Relaxed structures from a DFT study of one N2 molecule in borosilicate glass with four B to 15 Si (modelled as Si30B8O72)

They can include metastable forms, forms that only their symmetry keeps from distorting, and reference structures, such as a clean host or a free molecule. Many lattices were held, and may come from another functional. Learned potentials proposed many of the starting structures, and made any amorphous part.

A cell of the film with one added N2 (8 B, 2 N, 72 O and 30 Si atoms), relaxed in r2SCAN+rVV10:
112
Lattice="11.5515 0.1572 -0.0974 0.1577 11.8172 0.1142 -0.0971 0.1138 11.9483" pbc="T T T"
O 3.454 4.383 0.194
B 3.494 5.746 0.217
Si 1.058 6.838 0.325
Si 0.167 3.9 0.368
O 7.475 10.204 0.403
B 1.66 10.504 0.377
Si 8.805 11.103 0.41
O 0.338 10.768 0.565
O 6.948 4.703 0.666
O 8.311 0.779 0.855
O 2.535 6.462 0.891
O 4.988 9.677 0.943
O 2.369 9.802 1.31
O 0.177 7.543 1.491
O 9.833 10.413 1.459
B 11.159 10.705 1.6
O 0.256 3.865 1.983
Si 3.814 10.092 1.952
Si 6.813 4.229 2.202
O 3.904 11.694 2.243
Si 7.724 1.248 2.295
O 7.629 2.847 2.407
O 6.223 0.673 2.46
O 5.243 4.125 2.586
O 9.777 6.649 2.872
Si 11.28 7.256 2.898
O 0.185 10.667 2.921
O 7.513 5.331 3.13
Si 4.78 0.572 3.167
O 2.619 4.062 3.172
Si 1.041 4.366 3.317
O 8.717 0.639 3.411
O 4.01 9.311 3.362
O 0.772 5.962 3.505
O 4.179 1.981 3.62
Si 4.1 3.59 3.603
Si 8.874 5.746 3.864
O 11.263 8.501 3.915
Si 11.293 10.089 4.202
O 9.734 4.441 4.292
O 0.442 3.638 4.648
O 5.079 11.405 4.559
O 9.867 10.646 4.722
B 9.096 11.779 4.685
Si 4.469 9.916 4.806
O 4.389 4.129 5.084
B 10.778 4.098 5.115
O 8.466 6.56 5.197
O 0.846 10.248 5.41
O 5.632 9.016 5.465
O 8.383 0.436 5.724
O 3.169 10.018 5.759
B 2.026 10.776 5.805
O 1.885 0.247 6.16
O 6.363 5.309 6.272
O 10.614 4.064 6.468
Si 5.205 4.225 6.466
Si 7.647 6.23 6.559
O 5.881 2.808 6.861
Si 6.41 9.007 6.891
O 7.573 10.113 6.969
O 4.321 0.69 7.102
O 7.152 7.618 7.171
Si 2.739 0.951 7.339
Si 8.178 11.57 7.263
O 2.468 2.546 7.391
O 4.136 4.613 7.616
O 1.536 4.985 7.634
O 8.63 5.471 7.588
Si 10.162 4.992 7.717
Si 5.559 1.505 7.756
O 11.095 6.332 7.816
O 6.881 0.623 7.875
B 0.904 6.126 8.033
O 5.256 9.231 7.998
Si 2.718 3.99 8.082
O 9.445 11.562 8.262
O 1.614 7.178 8.522
O 2.302 0.277 8.74
O 10.334 4.162 9.09
O 1.111 9.761 9.081
O 5.102 1.902 9.251
O 5.37 7.021 9.411
Si 4.915 8.585 9.431
Si 9.791 0.347 9.565
O 11.4 0.36 9.577
Si 1.779 8.372 9.587
O 2.691 3.889 9.689
Si 1.404 11.239 9.709
O 9.307 1.864 9.788
O 3.348 8.693 9.758
Si 9.49 3.394 10.236
N 9.179 7.945 10.191
O 5.598 4.863 10.305
O 8.024 4.031 10.361
B 5.11 6.126 10.394
O 5.807 9.38 10.502
N 8.406 7.282 10.64
Si 5.05 1.579 10.832
O 9.313 11.283 10.87
O 1.102 7.941 11.002
Si 2.719 3.342 11.204
Si 6.664 4.055 11.204
O 2.128 11.023 11.154
O 5.51 11.867 11.305
O 3.575 1.989 11.356
O 6.139 2.556 11.528
O 4.33 6.553 11.453
O 1.215 3.052 11.696
O 10.224 3.581 11.673
O 0.258 5.555 11.803
Si 5.881 10.36 11.763

A cell of the film with one added N2 (8 B, 2 N, 72 O and 30 Si atoms), relaxed in r2SCAN+rVV10:
112
Lattice="11.5515 0.1572 -0.0974 0.1577 11.8172 0.1142 -0.0971 0.1138 11.9483" pbc="T T T"
O 3.452 4.373 0.208
B 3.49 5.738 0.229
Si 1.054 6.831 0.341
Si 0.162 3.89 0.389
O 7.478 10.19 0.397
B 1.662 10.494 0.383
Si 8.807 11.089 0.411
O 0.34 10.756 0.574
O 6.932 4.692 0.68
O 8.309 0.765 0.858
O 2.533 6.454 0.904
O 4.997 9.667 0.964
O 2.373 9.787 1.311
O 0.18 7.534 1.514
O 9.832 10.398 1.464
B 11.159 10.687 1.607
O 0.247 3.852 2.004
Si 3.813 10.078 1.964
Si 6.808 4.215 2.215
Si 7.719 1.233 2.296
O 3.896 11.68 2.256
O 7.627 2.833 2.413
O 6.215 0.664 2.456
O 5.24 4.112 2.609
O 9.775 6.64 2.888
Si 11.279 7.244 2.918
O 0.184 10.643 2.929
O 7.513 5.318 3.139
Si 4.778 0.559 3.174
O 2.612 4.045 3.188
Si 1.036 4.351 3.335
O 8.707 0.619 3.413
O 4.005 9.297 3.375
O 0.769 5.948 3.525
O 4.176 1.965 3.634
Si 4.095 3.575 3.621
Si 8.87 5.736 3.878
O 11.263 8.486 3.94
Si 11.292 10.076 4.215
O 9.73 4.432 4.308
O 5.088 11.389 4.563
O 0.437 3.625 4.668
O 9.867 10.638 4.732
B 9.093 11.769 4.691
Si 4.47 9.905 4.815
O 4.377 4.111 5.104
B 10.772 4.088 5.134
O 8.454 6.55 5.209
O 0.847 10.243 5.419
O 5.632 9.004 5.477
O 8.382 0.433 5.729
O 3.171 10.015 5.769
B 2.028 10.773 5.811
O 1.887 0.247 6.162
O 6.332 5.331 6.286
O 10.605 4.053 6.486
Si 5.189 4.233 6.486
Si 7.634 6.229 6.572
O 5.883 2.829 6.895
Si 6.408 9.005 6.904
O 7.561 10.121 6.983
O 4.322 0.706 7.1
O 7.164 7.623 7.187
Si 2.737 0.948 7.345
Si 8.174 11.575 7.271
O 2.451 2.54 7.409
O 4.111 4.615 7.63
O 8.609 5.451 7.595
O 1.51 4.975 7.661
Si 10.145 4.982 7.731
Si 5.557 1.513 7.769
O 11.07 6.327 7.829
O 6.883 0.636 7.882
B 0.88 6.122 8.049
O 5.25 9.225 8.008
Si 2.698 3.984 8.101
O 9.444 11.565 8.268
O 1.59 7.176 8.532
O 2.309 0.257 8.74
O 10.32 4.158 9.106
O 1.095 9.755 9.1
O 5.089 1.889 9.266
O 5.348 7.007 9.409
Si 4.902 8.573 9.438
Si 9.794 0.344 9.572
O 11.404 0.367 9.579
Si 1.766 8.365 9.6
O 2.68 3.877 9.707
Si 1.403 11.234 9.717
O 9.301 1.857 9.807
O 3.335 8.686 9.761
Si 9.483 3.387 10.255
O 5.591 4.853 10.312
O 8.017 4.024 10.383
B 5.099 6.115 10.398
O 5.791 9.364 10.514
Si 5.041 1.565 10.847
N 8.254 7.221 10.881
N 9.285 7.639 10.89
O 9.324 11.269 10.874
O 1.099 7.932 11.018
Si 2.713 3.332 11.223
Si 6.651 4.045 11.217
O 2.127 11.022 11.162
O 5.503 11.854 11.317
O 3.568 1.977 11.373
O 6.131 2.544 11.54
O 4.325 6.544 11.461
O 1.21 3.041 11.719
O 10.219 3.575 11.69
O 0.256 5.544 11.825
Si 5.878 10.347 11.772

A cell of the film with one added N2 (8 B, 2 N, 72 O and 30 Si atoms), relaxed in r2SCAN+rVV10:
112
Lattice="11.5515 0.1572 -0.0974 0.1577 11.8172 0.1142 -0.0971 0.1138 11.9483" pbc="T T T"
O 3.413 4.385 0.238
B 3.475 5.749 0.249
Si 1.047 6.855 0.34
Si 0.166 3.903 0.364
O 7.48 10.205 0.424
B 1.666 10.463 0.387
Si 8.811 11.104 0.427
O 0.353 10.757 0.587
O 6.957 4.685 0.667
O 8.322 0.782 0.872
O 2.524 6.486 0.912
O 5.001 9.592 0.943
O 2.367 9.722 1.299
O 0.157 7.575 1.49
O 9.842 10.42 1.479
B 11.169 10.707 1.619
Si 3.815 10.027 1.932
O 0.287 3.834 1.977
Si 6.809 4.231 2.209
O 3.891 11.638 2.156
Si 7.698 1.241 2.299
O 6.19 0.669 2.404
O 7.604 2.84 2.433
O 5.238 4.162 2.593
O 9.744 6.69 2.86
Si 11.25 7.282 2.889
O 0.191 10.678 2.942
Si 4.73 0.571 3.072
O 7.513 5.338 3.124
O 2.626 4.152 3.215
Si 1.034 4.381 3.314
O 8.651 0.62 3.441
O 4.076 1.98 3.427
O 4.012 9.307 3.373
O 0.725 5.969 3.475
Si 4.089 3.581 3.575
Si 8.867 5.767 3.856
O 11.258 8.512 3.924
Si 11.288 10.099 4.22
O 9.745 4.471 4.275
O 5.016 11.466 4.511
O 0.444 3.655 4.65
O 9.859 10.65 4.735
B 9.056 11.761 4.709
Si 4.462 9.965 4.798
O 4.433 3.936 5.097
B 10.777 4.12 5.11
O 8.456 6.571 5.193
N 3.468 6.812 5.235
O 0.839 10.254 5.431
O 5.653 9.113 5.465
N 2.445 7.028 5.615
O 8.335 0.393 5.755
O 3.168 10.049 5.76
B 2.017 10.791 5.822
O 1.87 0.257 6.191
O 6.379 5.244 6.22
O 10.603 4.083 6.461
Si 5.233 4.159 6.47
Si 7.626 6.209 6.538
Si 6.393 9.001 6.903
O 5.933 2.785 6.957
O 4.325 0.69 7.106
O 7.066 7.573 7.139
O 7.6 10.054 7.051
Si 8.175 11.53 7.307
Si 2.744 0.948 7.362
O 2.47 2.539 7.426
O 4.141 4.605 7.581
O 8.621 5.487 7.582
O 1.532 4.966 7.675
Si 10.153 5.004 7.716
Si 5.565 1.466 7.805
O 11.099 6.335 7.825
O 6.868 0.558 7.935
O 5.225 9.202 8.001
Si 2.736 3.988 8.098
B 0.906 6.117 8.056
O 9.462 11.559 8.279
O 1.625 7.159 8.556
O 2.324 0.266 8.765
O 10.316 4.167 9.086
O 1.134 9.753 9.081
O 5.076 1.846 9.293
O 5.382 7.006 9.451
Si 4.921 8.569 9.451
Si 9.807 0.343 9.583
O 11.416 0.347 9.596
Si 1.788 8.364 9.605
O 2.756 3.901 9.705
Si 1.421 11.226 9.725
O 9.326 1.861 9.803
O 3.358 8.671 9.797
Si 9.485 3.397 10.238
O 5.574 4.836 10.331
O 8.007 4.012 10.358
B 5.101 6.106 10.425
O 5.828 9.387 10.493
Si 5.032 1.551 10.878
O 9.324 11.28 10.889
O 1.087 7.952 11.014
Si 2.72 3.347 11.217
Si 6.655 4.029 11.212
O 2.137 10.994 11.169
O 3.566 1.992 11.402
O 5.478 11.843 11.367
O 6.137 2.53 11.549
O 4.324 6.536 11.484
O 1.196 3.062 11.649
O 10.212 3.601 11.677
O 0.254 5.566 11.827
Si 5.886 10.333 11.782

A cell of the film with one added N2 (8 B, 2 N, 72 O and 30 Si atoms), relaxed in r2SCAN+rVV10:
112
Lattice="11.5515 0.1572 -0.0974 0.1577 11.8172 0.1142 -0.0971 0.1138 11.9483" pbc="T T T"
O 3.447 4.369 0.208
B 3.488 5.732 0.224
Si 1.054 6.826 0.339
Si 0.16 3.888 0.393
O 7.489 10.205 0.355
B 1.678 10.493 0.372
Si 8.82 11.097 0.38
O 0.352 10.741 0.554
O 6.922 4.689 0.675
O 8.317 0.766 0.836
O 2.535 6.455 0.899
O 5.023 9.692 0.996
O 2.393 9.794 1.303
O 9.839 10.398 1.434
O 0.182 7.53 1.513
B 11.166 10.678 1.584
O 0.247 3.856 2.008
Si 3.821 10.09 1.979
Si 6.812 4.204 2.21
Si 7.728 1.224 2.28
O 3.894 11.691 2.282
O 6.222 0.66 2.445
O 7.634 2.823 2.392
O 5.245 4.102 2.609
N 7.331 8.431 2.842
O 9.797 6.605 2.892
Si 11.289 7.235 2.919
O 0.189 10.634 2.907
O 7.526 5.289 3.143
Si 4.797 0.557 3.188
O 2.618 4.025 3.181
Si 1.046 4.349 3.337
N 7.51 9.426 3.303
O 8.727 0.615 3.389
O 4.003 9.303 3.389
O 0.793 5.95 3.525
Si 4.102 3.571 3.627
O 4.204 1.962 3.667
Si 8.88 5.711 3.881
O 11.248 8.486 3.93
Si 11.304 10.078 4.201
O 9.733 4.409 4.326
O 5.119 11.378 4.569
O 0.45 3.628 4.673
O 9.901 10.663 4.743
B 9.099 11.773 4.674
Si 4.478 9.905 4.83
O 4.369 4.131 5.104
B 10.784 4.072 5.144
O 8.459 6.54 5.202
O 0.878 10.229 5.389
O 5.616 8.984 5.503
O 8.362 0.434 5.7
O 3.189 10.036 5.793
B 2.037 10.78 5.807
O 1.875 0.255 6.155
O 6.324 5.344 6.286
O 10.619 4.028 6.497
Si 5.185 4.243 6.485
Si 7.639 6.224 6.567
O 5.882 2.837 6.885
Si 6.417 9 6.916
O 7.566 10.122 6.974
O 4.319 0.716 7.08
O 7.185 7.623 7.188
Si 8.172 11.582 7.249
Si 2.735 0.953 7.335
O 2.446 2.543 7.408
O 4.11 4.616 7.635
O 1.51 4.978 7.649
O 8.608 5.427 7.58
Si 10.146 4.971 7.727
Si 5.555 1.518 7.753
O 11.065 6.323 7.807
O 6.879 0.639 7.864
B 0.873 6.122 8.033
O 5.27 9.223 8.028
Si 2.693 3.987 8.099
O 9.449 11.587 8.239
O 1.577 7.178 8.52
O 2.321 0.251 8.729
O 10.326 4.169 9.115
O 1.098 9.755 9.098
O 5.088 1.891 9.252
O 5.362 6.995 9.412
Si 4.903 8.558 9.446
Si 9.804 0.357 9.545
O 11.415 0.376 9.556
Si 1.76 8.359 9.593
O 2.666 3.884 9.706
Si 1.412 11.236 9.707
O 9.308 1.866 9.794
O 3.332 8.663 9.752
Si 9.484 3.393 10.256
O 5.583 4.835 10.309
O 8.016 4.025 10.385
B 5.097 6.1 10.394
O 5.771 9.339 10.541
Si 5.035 1.563 10.832
O 9.343 11.275 10.847
O 1.088 7.926 11.011
Si 2.706 3.331 11.219
Si 6.648 4.034 11.215
O 2.14 11.024 11.15
O 5.487 11.848 11.296
O 3.562 1.977 11.359
O 6.129 2.532 11.533
O 4.321 6.534 11.453
O 1.207 3.037 11.723
O 10.216 3.571 11.695
O 0.256 5.54 11.825
Si 5.877 10.352 11.77

A cell of the film with one added N2 (8 B, 2 N, 72 O and 30 Si atoms), relaxed in r2SCAN+rVV10:
112
Lattice="11.5515 0.1572 -0.0974 0.1577 11.8172 0.1142 -0.0971 0.1138 11.9483" pbc="T T T"
O 3.498 4.386 0.134
B 3.545 5.75 0.155
Si 0.218 3.901 0.305
Si 1.107 6.841 0.259
O 7.532 10.207 0.339
B 1.718 10.5 0.311
Si 8.862 11.105 0.345
O 0.397 10.767 0.502
O 7.005 4.698 0.603
O 8.369 0.781 0.791
O 2.587 6.473 0.822
O 5.048 9.667 0.883
O 2.426 9.791 1.239
O 0.23 7.548 1.426
O 9.89 10.414 1.395
B 11.216 10.704 1.536
O 0.313 3.861 1.919
Si 3.869 10.083 1.886
Si 6.87 4.228 2.14
Si 7.775 1.245 2.23
O 3.955 11.686 2.171
O 7.681 2.844 2.349
O 6.273 0.669 2.385
O 5.299 4.128 2.526
O 9.835 6.652 2.809
Si 11.337 7.258 2.833
O 0.241 10.664 2.858
Si 4.831 0.568 3.094
O 2.676 4.065 3.11
O 7.572 5.331 3.065
O 8.762 0.632 3.348
Si 1.098 4.367 3.252
O 4.061 9.306 3.298
O 0.83 5.964 3.435
O 4.228 1.977 3.542
Si 4.156 3.587 3.538
Si 8.932 5.747 3.799
O 11.326 8.5 3.856
Si 11.346 10.089 4.14
O 9.791 4.443 4.229
O 5.13 11.404 4.488
O 0.5 3.642 4.585
B 9.143 11.771 4.622
Si 4.519 9.917 4.74
O 9.916 10.639 4.654
O 4.445 4.112 5.024
B 10.836 4.102 5.053
O 8.522 6.562 5.132
O 5.681 9.018 5.403
O 0.894 10.259 5.35
O 8.433 0.428 5.662
O 3.218 10.021 5.692
B 2.077 10.782 5.741
O 1.943 0.254 6.097
O 6.42 5.305 6.199
O 10.671 4.067 6.406
Si 5.263 4.223 6.404
Si 7.701 6.229 6.491
O 5.942 2.811 6.811
Si 6.458 9.004 6.829
O 7.619 10.111 6.913
O 4.38 0.693 7.037
O 7.199 7.614 7.101
Si 8.231 11.565 7.203
Si 2.798 0.954 7.275
O 2.528 2.549 7.328
O 8.684 5.473 7.522
O 4.194 4.618 7.552
O 1.592 4.986 7.567
Si 5.617 1.504 7.699
Si 10.216 4.993 7.655
O 6.939 0.623 7.819
O 11.151 6.332 7.757
O 5.302 9.22 7.936
Si 2.775 3.995 8.018
B 0.96 6.128 7.965
O 9.502 11.56 8.197
O 1.672 7.181 8.452
O 2.363 0.28 8.676
O 10.385 4.165 9.028
O 1.179 9.762 9.012
O 5.154 1.897 9.193
O 5.443 7.018 9.363
Si 4.973 8.579 9.375
Si 9.85 0.345 9.499
O 11.459 0.357 9.509
Si 1.836 8.369 9.522
O 2.748 3.895 9.625
Si 1.465 11.239 9.643
O 9.368 1.863 9.723
O 3.406 8.676 9.707
N 9.105 8.111 9.812
Si 9.543 3.393 10.174
O 5.648 4.854 10.248
O 8.073 4.021 10.296
B 5.17 6.12 10.341
O 5.865 9.383 10.438
N 8.752 7.328 10.52
Si 5.099 1.576 10.775
O 9.374 11.283 10.808
O 1.142 7.94 10.931
Si 2.769 3.346 11.139
Si 6.717 4.047 11.144
O 2.185 11.022 11.089
O 5.555 11.865 11.25
O 3.624 1.992 11.295
O 4.391 6.55 11.399
O 6.19 2.549 11.473
O 1.264 3.054 11.625
O 10.274 3.582 11.612
O 0.31 5.556 11.743
Si 5.936 10.359 11.703

A cell of the film with one added N2 (8 B, 2 N, 72 O and 30 Si atoms), relaxed in r2SCAN+rVV10:
112
Lattice="11.9836 0.0909 0.2505 0.0905 11.5842 0.0179 0.25 0.0179 11.8101" pbc="T T T"
Si 0.643 1.629 0.215
Si 3.222 8.194 0.155
Si 1.008 10.231 0.168
Si 10.092 10.135 0.288
O 11.017 1.82 0.427
O 6.699 7.88 0.516
O 8.893 2.773 0.574
O 1.113 0.157 0.691
O 2.264 9.382 0.676
O 11.549 9.755 0.929
B 10.049 2.384 1.199
O 1.272 2.743 1.181
Si 8.126 8.112 1.193
O 9.294 11.11 1.328
O 3.459 7.168 1.389
B 9.916 6.078 1.485
O 8.736 6.727 1.752
O 7.946 9.132 2.439
O 10.271 2.584 2.52
O 3.525 2.916 2.495
O 10.651 5.552 2.486
Si 1.909 2.997 2.63
Si 8.709 10.528 2.746
Si 3.605 7.389 2.988
O 5.877 3.912 3.053
O 1.489 4.495 3.095
O 3.344 8.941 3.332
O 5.438 1.311 3.392
O 7.696 11.548 3.44
Si 4.804 2.774 3.461
O 5.089 6.976 3.501
O 1.395 1.91 3.702
O 8.063 3.33 3.724
B 7.061 4.244 3.668
O 9.94 10.238 3.722
B 10.725 5.543 3.848
O 2.48 6.538 3.76
Si 9.644 3.067 3.927
B 2.106 5.266 4.043
O 0.302 11.167 3.982
O 5.377 10.393 4.13
Si 6.198 0.143 4.181
O 7.173 5.469 4.262
O 2.937 11.367 4.267
Si 3.824 10.025 4.41
Si 1.423 0.511 4.487
O 10.387 4.394 4.507
O 11.188 6.638 4.514
Si 5.923 6.395 4.763
O 9.91 1.844 4.923
Si 11.004 10.527 4.884
O 4.373 3.02 5.003
O 2.41 4.731 5.268
O 11.477 9.104 5.486
O 4.92 5.522 5.683
O 6.551 7.569 5.665
Si 10.791 7.654 5.703
O 9.183 7.818 5.68
O 6.461 0.47 5.758
Si 3.865 4.307 5.838
O 3.675 9.394 5.899
O 1.194 0.761 6.061
B 9.819 1.13 6.076
O 10.332 11.411 6.083
Si 7.819 8.194 6.444
O 7.628 9.794 6.487
Si 6.745 11.03 7.038
O 11.328 7.087 7.11
O 9.328 1.714 7.203
O 3.753 3.852 7.354
Si 3.872 9.845 7.446
Si 1.472 0.443 7.611
O 5.334 10.513 7.621
O 2.743 10.94 7.804
O 7.94 7.656 7.957
O 7.433 0.208 8.213
O 1.915 1.856 8.25
O 7.152 2.83 8.244
O 1.529 7.233 8.337
Si 8.228 1.609 8.372
O 3.761 8.57 8.424
O 12.183 11.525 8.544
Si 11.911 7.453 8.564
O 6.888 5.404 8.726
Si 3.718 4.351 8.877
O 3.741 5.956 8.892
O 11.508 8.974 8.954
Si 2.948 7.342 9.089
Si 7.498 6.807 9.24
Si 6.607 3.924 9.315
B 1.893 2.47 9.464
O 2.433 3.719 9.627
O 5.036 3.77 9.613
O 11.315 6.366 9.588
Si 11.863 10.392 9.646
O 8.93 1.761 9.834
O 6.368 7.651 10.037
O 9.954 4.166 10.227
O 8.759 6.533 10.211
O 1.199 10.175 10.348
N 4.43 0.644 10.491
O 1.333 1.821 10.502
Si 10.152 5.757 10.498
O 10.614 10.783 10.627
O 7.403 3.705 10.711
O 2.76 7.521 10.69
Si 8.896 3.067 10.807
N 5.422 0.432 10.947
B 6.098 8.111 11.288
O 4.92 8.773 11.511
O 10.616 5.921 12.029
O 9.438 8.81 11.965

A cell of the film with one added N2 (8 B, 2 N, 72 O and 30 Si atoms), relaxed in r2SCAN+rVV10:
112
Lattice="11.9836 0.0909 0.2505 0.0905 11.5842 0.0179 0.25 0.0179 11.8101" pbc="T T T"
Si 0.676 1.611 0.223
O 10.342 5.906 0.227
Si 3.197 8.177 0.172
Si 0.976 10.208 0.191
Si 10.066 10.12 0.296
O 11.056 1.862 0.357
O 8.908 2.754 0.526
O 6.665 7.853 0.543
O 1.067 0.13 0.736
O 2.232 9.358 0.697
O 11.518 9.717 0.934
B 10.078 2.395 1.142
O 1.281 2.725 1.201
Si 8.095 8.108 1.204
O 9.291 11.107 1.342
O 3.434 7.152 1.406
B 9.901 6.089 1.495
O 8.718 6.729 1.767
O 7.922 9.135 2.447
O 10.299 2.598 2.464
O 3.515 2.931 2.527
O 10.65 5.578 2.491
Si 1.899 2.994 2.653
Si 8.697 10.523 2.756
Si 3.593 7.373 3.004
O 5.879 3.906 3.053
O 1.465 4.491 3.109
O 5.428 1.303 3.373
O 3.334 8.924 3.356
O 7.687 11.547 3.448
Si 4.807 2.771 3.47
O 5.082 6.957 3.504
O 1.385 1.906 3.724
O 8.085 3.343 3.664
B 7.07 4.243 3.651
O 9.926 10.222 3.732
O 2.474 6.523 3.785
Si 9.662 3.065 3.875
B 10.729 5.544 3.852
O 0.29 11.158 3.987
B 2.1 5.249 4.057
O 5.364 10.388 4.129
Si 6.182 0.14 4.176
O 7.175 5.46 4.265
O 2.924 11.359 4.268
Si 3.814 10.019 4.423
Si 1.41 0.5 4.496
O 10.406 4.376 4.487
O 11.179 6.632 4.538
Si 5.922 6.382 4.765
O 9.913 1.821 4.852
Si 10.989 10.523 4.891
O 4.403 3.002 5.021
O 2.42 4.695 5.269
O 11.461 9.106 5.506
O 4.922 5.512 5.691
O 6.542 7.564 5.662
Si 10.776 7.654 5.718
O 9.169 7.822 5.689
O 6.433 0.48 5.751
Si 3.877 4.288 5.848
O 3.666 9.411 5.921
B 9.799 1.143 6.027
O 1.181 0.741 6.071
O 10.312 11.424 6.078
Si 7.801 8.202 6.443
O 7.602 9.803 6.469
Si 6.731 11.043 7.03
O 9.288 1.764 7.125
O 11.307 7.089 7.129
O 3.758 3.844 7.366
Si 3.865 9.862 7.468
Si 1.456 0.448 7.626
O 5.327 10.533 7.638
O 2.734 10.954 7.836
O 7.914 7.684 7.963
O 7.442 0.229 8.185
O 1.882 1.876 8.249
O 7.128 2.854 8.223
Si 8.218 1.642 8.322
O 1.522 7.269 8.332
O 3.761 8.586 8.446
Si 11.903 7.474 8.572
O 12.168 11.542 8.571
O 6.872 5.425 8.726
Si 3.71 4.361 8.884
O 3.721 5.966 8.881
O 11.489 8.994 8.952
Si 2.937 7.355 9.095
Si 7.485 6.826 9.245
Si 6.596 3.941 9.308
B 1.918 2.463 9.476
O 2.424 3.727 9.63
O 5.028 3.793 9.627
O 11.326 6.397 9.616
Si 11.843 10.402 9.662
O 8.948 1.792 9.771
O 6.362 7.666 10.053
O 9.966 4.189 10.205
O 8.756 6.548 10.2
O 1.175 10.174 10.37
O 1.474 1.758 10.538
Si 10.148 5.777 10.5
O 10.59 10.784 10.643
O 7.416 3.717 10.688
O 2.742 7.51 10.697
Si 8.91 3.081 10.766
N 6.28 0.506 11.224
B 6.076 8.105 11.309
N 6.859 11.106 11.41
O 4.893 8.759 11.53
O 9.398 8.806 11.968

A cell of the film with one added N2 (8 B, 2 N, 72 O and 30 Si atoms), relaxed in r2SCAN+rVV10:
112
Lattice="11.9836 0.0909 0.2505 0.0905 11.5842 0.0179 0.25 0.0179 11.8101" pbc="T T T"
Si 0.672 1.589 0.245
O 10.313 5.875 0.244
Si 3.209 8.196 0.159
Si 0.964 10.194 0.213
Si 10.062 10.124 0.303
O 11.058 1.871 0.355
O 8.915 2.773 0.507
O 6.645 7.915 0.547
O 2.223 9.346 0.713
O 1.034 0.109 0.782
O 11.505 9.69 0.939
B 10.079 2.414 1.131
O 1.289 2.701 1.215
Si 8.082 8.125 1.21
O 3.49 7.162 1.377
O 9.293 11.112 1.351
B 9.871 6.093 1.505
O 8.68 6.73 1.753
O 10.296 2.624 2.453
O 3.521 2.934 2.539
O 10.629 5.628 2.515
O 7.936 9.142 2.464
Si 1.905 2.987 2.665
Si 8.715 10.529 2.771
Si 3.617 7.376 2.979
O 5.878 3.921 3.06
O 1.458 4.487 3.099
O 3.366 8.929 3.325
O 5.448 1.313 3.377
Si 4.817 2.776 3.478
O 5.087 6.943 3.514
O 7.714 11.556 3.474
O 8.079 3.339 3.666
B 7.072 4.248 3.658
O 2.468 6.535 3.727
O 9.955 10.226 3.733
O 1.402 1.908 3.751
Si 9.658 3.067 3.87
B 10.72 5.559 3.871
B 2.109 5.262 4.022
O 0.321 11.153 4.002
O 5.391 10.39 4.117
Si 6.199 0.148 4.182
O 7.185 5.461 4.279
O 2.953 11.356 4.264
Si 3.842 10.013 4.404
Si 1.441 0.494 4.511
O 10.39 4.383 4.486
O 11.196 6.62 4.583
O 9.92 1.816 4.835
Si 5.931 6.383 4.779
Si 11.013 10.525 4.898
O 4.417 3.007 5.031
O 2.449 4.723 5.232
O 11.475 9.107 5.519
O 4.944 5.512 5.72
O 6.547 7.575 5.665
Si 10.777 7.663 5.739
O 9.171 7.836 5.684
O 6.426 0.485 5.76
Si 3.885 4.297 5.846
O 3.696 9.378 5.89
B 9.802 1.144 6.013
O 1.233 0.724 6.09
O 10.335 11.432 6.078
Si 7.806 8.214 6.446
O 7.612 9.815 6.475
N 11.767 3.503 7.025
Si 6.725 11.045 7.036
O 9.253 1.752 7.097
O 11.273 7.111 7.165
N 0.309 4.232 7.312
O 3.708 3.844 7.357
Si 3.882 9.805 7.446
Si 1.492 0.398 7.641
O 5.322 10.515 7.626
O 2.713 10.845 7.833
O 7.919 7.692 7.965
O 7.415 0.236 8.201
O 7.134 2.87 8.201
Si 8.205 1.643 8.311
O 1.999 1.783 8.294
O 1.516 7.293 8.334
O 3.808 8.516 8.407
Si 11.897 7.493 8.597
O 12.18 11.554 8.585
O 6.863 5.44 8.724
Si 3.694 4.329 8.886
O 3.685 5.93 8.906
O 11.485 9.015 8.971
Si 2.936 7.339 9.09
Si 7.482 6.837 9.246
Si 6.598 3.948 9.291
B 1.969 2.39 9.511
O 5.033 3.774 9.6
O 2.443 3.664 9.664
O 11.328 6.432 9.661
Si 11.847 10.418 9.68
O 8.952 1.801 9.751
O 6.361 7.678 10.055
O 9.963 4.201 10.177
O 8.749 6.555 10.206
O 1.175 10.184 10.392
Si 10.139 5.783 10.508
O 1.486 1.698 10.563
Si 8.913 3.089 10.745
O 7.415 3.719 10.672
O 2.749 7.53 10.688
O 10.594 10.804 10.659
B 6.068 8.144 11.299
O 4.888 8.81 11.499
O 9.38 8.82 11.966
